Computed values

Within r²SCAN, BaAuSn2Ge [I4mm] is found to have an electronic density of states near the Fermi level (within about 0.4 eV) of 0.249 states/eV per atom, a maximum zone-centre vibrational frequency of the computational cell of 189.0 cm⁻¹ and an energy relative to the composition-weighted average of BaAuSn3 and BaAuGe3 in their I4mm forms of 8.275 meV per atom.
Ta4AlSi [I422] was studied in r²SCAN, where its electronic density of states near the Fermi level (within about 0.4 eV) equals 0.565 states/eV per atom.
HfTa2Pt2S10 [C2/m] ((100)-plane biaxial strain: -1.5%) was studied in TM, where its electronic density of states near the Fermi level (within about 0.4 eV) equals 0.278 states/eV per atom.
Within r2SCAN+D4, In3N2P [P3m1] (uniaxially strained by +2% along [11-20]) is found to have an electronic density of states near the Fermi level (within about 0.4 eV) of 0.063 states/eV per atom, an elastic strain energy of 2.469 meV per atom and a longitudinal stress in uniaxial tension (+) or compression (−) of 2.199 GPa.